DFT results

Compound, Space group, Functional, "Four-phonon scattering rate of heat-carrying phonons normalized to their total rate at room temperature (Boltzmann equation, r2SCAN functional) [%]", Phonon MFP at 50% of cumulative κL at room temperature from the Boltzmann transport equation with r2SCAN [nm]
Br₃La₄Rh₂, "P-3m1, No. 164", r2SCAN+D4, 9.9, 9.9